{"compound": "monoclinic hafnium oxide", "space_group": "P2_1/c", "system": "substitutional Nb on the Hf site, spin-polarized, total moment 1 μB at charge state 0 and 2 μB at charge state -1", "method": "HSE", "remark": "such energies were too low in their lab check", "photon energy of vertical emission on electron capture at charge 0, if radiative [eV]": 0.29, "vertical photoionization energy for electron emission from charge state -1 [eV]": 2.11}